DFT results

We ran r²SCAN+U on SnMoF6 (space group P-1) and found that its largest local spin moment inside an integration sphere is 1.10 μ_B.

We ran r2SCAN on orthorhombic Zr₅Si₂As₂ (space group Cmce) and found that its worst-axis ρ_0λ is 56.1 ×10⁻¹⁶ Ω m².

When rhombohedral Al₇Au₃Sc (space group R3̄c) is calculated with r2SCAN, the E_f is -0.50 eV per atom.

When tetragonal Cu₁₁Sr (space group I4₁/amd) is calculated with r2SCAN, the real part of the dielectric function at 633 nm is -9.7 and the absorptive part ε_2 of the complex permittivity for 633 nm light is 9.7.